Calculated properties

CrAu₂Pd (P4/mmm, tetragonal) / DFT (PBEsol) / ΔHf: 0.00 eV per atom
MgZr₃C (Pm3̄m, cubic) / r²SCAN+SOC (remark: doubtful: it includes the strain energy of another functional's geometry) / ΔHf: -0.44 eV per atom
HfZr₂Ru₃ (P4/mmm, tetragonal) / SevenNet-l3i5 (machine-learned potential) / V/N: 17.5 Å3/atom
Lu4Si3GeO14 (Pm) / r²SCAN+rVV10 / V/N: 12.3 Å3/atom